Computed values

InGaZnO₄ (amorphous, low density, 5.53 g/cm³), O atom (bonded to 1 In and 3 Zn; to 2 In and 2 Zn without the defect; 2.71 Å from the defect) at interstitial H (charge +1; as a hydroxyl; nearest metals Zn at 2.3 Å, Ga at 2.4 Å, Zn at 2.8 Å, Zn at 2.9 Å and Zn at 3.1 Å) | r²SCAN (remark: not checked against measurements; a learned potential made the glass; without the cell's charged background, about 0.2 eV higher per unit of positive charge; with the core hole its sign may differ) | initial-state O 1s core-level binding energy shift relative to the O average in the defect-free film 0.05 eV | O 1s binding energy shift in the initial-state approximation, relative to the same atom without the defect 0.24 eV